Simulation summary

* amorphous InGaZnO4 (cooled at 270 K/ps), O atom (bonded to 1 In and 3 Zn; 3.32 Å from the defect) at an O vacancy (charge 0; the missing O was bonded to 1 In, 1 Ga and 2 Zn; nearest metals Ga at 1.5 Å, In at 1.9 Å, Zn at 2.2 Å, Zn at 2.5 Å and In at 3.5 Å): LAK on r2SCAN geometries (remark: such values missed their lab check; a learned potential made the glass) ¹⁷O NMR quadrupolar coupling parameter C_Q 2.68 MHz
* amorphous oxide with a metal composition of In:Ga:Zn = 1:4:1, O atom (bonded to 3 Ga; 3.72 Å from the defect) at an O vacancy holding one H (charge -1; as H on metal; the missing O was bonded to 1 In and 2 Ga; nearest metals Ga at 1.7 Å, In at 1.8 Å, Ga at 2.3 Å, Ga at 3.2 Å and Ga at 3.3 Å): HSE06 on r2SCAN geometries (remark: such values missed their lab check; a learned potential made the glass; metals trap two of the electrons, and in HSE06 such forms are almost never as stable as charge +1) ¹⁷O NMR quadrupolar coupling parameter C_Q 6.73 MHz
* a-InGaO (In:Ga = 1:5), O atom (bonded to 3 Ga at 1.84 to 1.96 Å), defect-free, quenched sample 2: r2SCAN with semicore states (remark: such values missed their lab check; a learned potential made the glass) ¹⁷O NMR quadrupolar coupling parameter C_Q 6.17 MHz
* amorphous oxide with a metal composition of In:Ga:Zn = 1:3:2, O atom (bonded to 1 Ga and 2 Zn; to 1 In, 1 Ga and 2 Zn without the defect; 1.90 Å from the defect) at an O vacancy holding one H (charge -1; as H on metal; the missing O was bonded to 2 Ga and 1 Zn; nearest metals Zn at 1.2 Å, Ga at 1.8 Å, Ga at 2.2 Å, Zn at 3.1 Å and Zn at 3.6 Å): HSE06 on r2SCAN geometries (remark: such values missed their lab check; a learned potential made the glass; metals trap two of the electrons, and in HSE06 such forms are almost never as stable as charge +1; includes a lasting rearrangement of the glass) ¹⁷O NMR quadrupolar coupling parameter C_Q 4.80 MHz
* a-InZnO (In:Zn = 1:5), O atom (bonded to 4 Zn; 2.70 Å from the defect) at interstitial H (charge +1; as a hydroxyl; nearest metals Zn at 2.4 Å, Zn at 2.5 Å, Zn at 2.6 Å, Zn at 2.6 Å and Zn at 2.7 Å): LAK on r2SCAN geometries (remark: such values missed their lab check; a learned potential made the glass; includes a lasting rearrangement of the glass) ¹⁷O NMR quadrupolar coupling parameter C_Q -1.25 MHz
* amorphous oxide with a metal composition of In:Ga:Zn = 4:2:3, O atom (bonded to 2 In, 1 Ga and 2 Zn at 1.96 to 2.50 Å), defect-free, quenched sample 6: r²SCAN (remark: such values missed their lab check; a learned potential made the glass) ¹⁷O NMR quadrupolar coupling parameter C_Q -2.37 MHz, electric-field-gradient (EFG) asymmetry η 0.65
* amorphous oxide with a metal composition of In:Ga:Zn = 1:1:2, O atom (bonded to 2 In and 2 Zn; 2.50 Å from the defect) at an O vacancy (charge 0; the missing O was bonded to 2 In and 2 Zn; nearest metals Zn at 1.7 Å, In at 2.0 Å, In at 2.1 Å, Zn at 2.4 Å and In at 3.2 Å): HSE06 on r2SCAN geometries (remark: such values missed their lab check; a learned potential made the glass) ¹⁷O NMR quadrupolar coupling parameter C_Q 1.80 MHz
* a-InGaO (In:Ga = 1:1), O atom (bonded to 3 In and 1 Ga; 3.53 Å from the defect) at interstitial H (charge -1; as a hydroxyl; nearest metals In at 2.6 Å, In at 2.7 Å, Ga at 2.8 Å, In at 2.8 Å and In at 3.0 Å): LAK on r2SCAN geometries (remark: such values missed their lab check; a learned potential made the glass; the structure isn't a minimum in HSE06; metals trap two of the electrons, and in HSE06 such forms are almost never as stable as charge +1; includes a lasting rearrangement of the glass) ¹⁷O NMR quadrupolar coupling parameter C_Q 2.21 MHz
* a-InGaO (In:Ga = 1:2), O atom (bonded to 1 In and 2 Ga; 3.90 Å from the defect) at an O vacancy (charge 0; the missing O was bonded to 4 In; nearest metals In at 1.9 Å, In at 2.1 Å, In at 2.2 Å, Ga at 3.3 Å and In at 3.6 Å): LAK on r2SCAN geometries (remark: such values missed their lab check; a learned potential made the glass) ¹⁷O NMR quadrupolar coupling parameter C_Q 5.61 MHz
* a-GaZnO (Ga:Zn = 1:2), O atom (bonded to 2 Ga and 1 Zn; to 2 Ga and 2 Zn without the defect; 2.34 Å from the defect) at an O vacancy holding two H (charge 0; as two H on metals; the missing O was bonded to 1 Ga and 3 Zn; nearest metals Zn at 1.6 Å, Ga at 1.9 Å, Zn at 1.9 Å, Zn at 3.0 Å and Zn at 3.2 Å): r²SCAN (remark: such values missed their lab check; a learned potential made the glass; the sign means little, as η is near 1) ¹⁷O NMR quadrupolar coupling parameter C_Q 5.16 MHz, electric-field-gradient (EFG) asymmetry η 0.92
* amorphous oxide with a metal composition of In:Ga:Zn = 2:1:2, O atom (bonded to 1 In and 2 Ga; to 2 In and 2 Ga without the defect; 1.99 Å from the defect) at an O vacancy holding one H (charge +1; as H on metal; the missing O was bonded to 1 In and 2 Ga; nearest metals Ga at 2.1 Å, Ga at 2.4 Å, In at 2.7 Å, Zn at 3.2 Å and Zn at 3.2 Å): LAK on r2SCAN geometries (remark: such values missed their lab check; a learned potential made the glass) ¹⁷O NMR quadrupolar coupling parameter C_Q 3.72 MHz
* amorphous oxide with a metal composition of In:Ga:Zn = 3:1:1, O atom (bonded to 2 In and 1 Zn; 2.70 Å from the defect) at an O vacancy holding two H (charge 0; as two H on metals; the missing O was bonded to 3 In and 1 Ga; nearest metals Ga at 1.8 Å, In at 2.3 Å, In at 2.7 Å, In at 2.7 Å and In at 3.4 Å): LAK on r2SCAN geometries (remark: such values missed their lab check; a learned potential made the glass) ¹⁷O NMR quadrupolar coupling parameter C_Q 5.67 MHz
* amorphous In-Ga-Zn oxide (In:Ga:Zn = 5:1:3), O atom (bonded to 1 In, 1 Ga and 2 Zn at 1.86 to 2.35 Å) (the higher in coupling of 2 such), defect-free, quenched sample 1: LAK on r2SCAN geometries (remark: such values missed their lab check; a learned potential made the glass) ¹⁷O NMR quadrupolar coupling parameter C_Q 1.83 MHz
* amorphous Ga2O3, O atom (bonded to 3 Ga; 2.90 Å from the defect) at an O vacancy (charge +2; the missing O was bonded to 4 Ga; nearest metals Ga at 1.9 Å, Ga at 2.1 Å, Ga at 2.4 Å, Ga at 2.6 Å and Ga at 3.1 Å): LAK on r2SCAN geometries (remark: such values missed their lab check; a learned potential made the glass) ¹⁷O NMR quadrupolar coupling parameter C_Q 4.66 MHz
* amorphous In-Ga-Zn oxide (In:Ga:Zn = 1:2:1), O atom (bonded to 1 In, 1 Ga and 1 Zn; 3.35 Å from the defect) at interstitial H (charge +1; as a hydroxyl; nearest metals Ga at 2.4 Å, Ga at 2.4 Å, Ga at 2.7 Å, Ga at 2.8 Å and Ga at 3.2 Å): LAK on r2SCAN geometries (remark: such values missed their lab check; a learned potential made the glass; includes a lasting rearrangement of the glass) ¹⁷O NMR quadrupolar coupling parameter C_Q 5.44 MHz
* amorphous oxide with a metal composition of In:Ga:Zn = 1:3:6, O atom (bonded to 1 In, 1 Ga and 2 Zn; 3.37 Å from the defect) at an O vacancy (charge 0; the missing O was bonded to 1 Ga and 3 Zn; nearest metals Zn at 1.5 Å, Ga at 1.5 Å, Zn at 2.0 Å, Zn at 2.3 Å and Zn at 3.4 Å): LAK on r2SCAN geometries (remark: such values missed their lab check; a learned potential made the glass) ¹⁷O NMR quadrupolar coupling parameter C_Q -2.95 MHz
* amorphous oxide with a metal composition of In:Ga:Zn = 5:1:6, O atom (bonded to 3 In and 1 Zn at 2.03 to 2.29 Å), defect-free, quenched sample 1: r2SCAN with semicore states (remark: such values missed their lab check; a learned potential made the glass) ¹⁷O NMR quadrupolar coupling parameter C_Q 3.39 MHz
* a-InZnO (In:Zn = 1:3), O atom (bonded to 3 Zn; 3.31 Å from the defect) at an O vacancy (charge +2; the missing O was bonded to 4 Zn; nearest metals Zn at 2.4 Å, Zn at 2.5 Å, Zn at 2.5 Å, Zn at 2.6 Å and Zn at 2.8 Å): HSE06 on r2SCAN geometries (remark: such values missed their lab check; a learned potential made the glass; the sign means little, as η is near 1) ¹⁷O NMR quadrupolar coupling parameter C_Q 4.68 MHz
* a-InZnO (In:Zn = 1:1), O atom (bonded to 2 In and 2 Zn at 1.96 to 2.23 Å), defect-free, quenched sample 3: r2SCAN with semicore states (remark: such values missed their lab check; a learned potential made the glass) ¹⁷O NMR quadrupolar coupling parameter C_Q 1.89 MHz
* amorphous oxide with a metal composition of In:Ga:Zn = 2:2:1, O atom (bonded to 2 In and 1 Ga at 1.86 to 2.13 Å), defect-free, quenched sample 7: r²SCAN (remark: such values missed their lab check; a learned potential made the glass) ¹⁷O NMR quadrupolar coupling parameter C_Q 5.83 MHz, electric-field-gradient (EFG) asymmetry η 0.29
* amorphous oxide with a metal composition of In:Ga:Zn = 2:1:3, O atom (bonded to 1 In, 1 Ga and 1 Zn at 1.82 to 2.17 Å), defect-free, quenched sample 2: r²SCAN (remark: such values missed their lab check; a learned potential made the glass; the sign means little, as η is near 1) ¹⁷O NMR quadrupolar coupling parameter C_Q 3.67 MHz, electric-field-gradient (EFG) asymmetry η 0.94
* amorphous oxide with a metal composition of In:Ga:Zn = 1:1:4, O atom (neighbours Ga at 1.83 Å (which has 4 O), Ga at 1.85 Å (4 O), In at 2.23 Å (6 O); 2.88 Å from the defect) at an O vacancy holding one H (charge +1; as H on metal; the missing O was bonded to 1 In, 1 Ga and 1 Zn; nearest metals In at 1.8 Å, Zn at 2.5 Å, Ga at 2.6 Å, In at 3.2 Å and Zn at 3.4 Å): r²SCAN (remark: such values missed their lab check; a learned potential made the glass) ¹⁷O NMR quadrupolar coupling parameter C_Q 5.55 MHz, electric-field-gradient (EFG) asymmetry η 0.09
* In₂O₃ with an amorphous structure, O atom (bonded to 4 In; 3.13 Å from the defect) (the lower in coupling of 2 such) at an O vacancy holding two H (charge 0; as two H on metals; the missing O was bonded to 4 In; nearest metals In at 1.8 Å, In at 2.4 Å, In at 2.5 Å, In at 3.1 Å and In at 3.7 Å): r²SCAN (remark: such values missed their lab check; a learned potential made the glass) ¹⁷O NMR quadrupolar coupling parameter C_Q -2.24 MHz, electric-field-gradient (EFG) asymmetry η 0.51
* amorphous oxide with a metal composition of In:Ga:Zn = 3:2:1, O atom (bonded to 4 In at 2.09 to 2.42 Å), defect-free, quenched sample 1: LAK on r2SCAN geometries (remark: such values missed their lab check; a learned potential made the glass) ¹⁷O NMR quadrupolar coupling parameter C_Q 2.96 MHz
* amorphous oxide with a metal composition of In:Ga:Zn = 10:1:1, O atom (bonded to 3 In at 2.04 to 2.17 Å), defect-free, quenched sample 4: r²SCAN (remark: such values missed their lab check; a learned potential made the glass) ¹⁷O NMR quadrupolar coupling parameter C_Q 5.01 MHz, electric-field-gradient (EFG) asymmetry η 0.34
* a-InGaO (In:Ga = 3:1), O atom (bonded to 3 In and 1 Ga at 2.10 to 2.41 Å), defect-free, quenched sample 4: r2SCAN with semicore states (remark: such values missed their lab check; a learned potential made the glass) ¹⁷O NMR quadrupolar coupling parameter C_Q 3.83 MHz
* amorphous In-Ga-Zn oxide (In:Ga:Zn = 4:1:1), O atom (bonded to 1 Ga and 3 Zn; 3.29 Å from the defect) at an O vacancy (charge +2; the missing O was bonded to 1 In, 1 Ga and 2 Zn; nearest metals In at 2.3 Å, Zn at 2.4 Å, Zn at 2.5 Å, Ga at 3.1 Å and Zn at 3.2 Å): r²SCAN (remark: such values missed their lab check; a learned potential made the glass; includes a lasting rearrangement of the glass) ¹⁷O NMR quadrupolar coupling parameter C_Q 2.21 MHz, electric-field-gradient (EFG) asymmetry η 0.69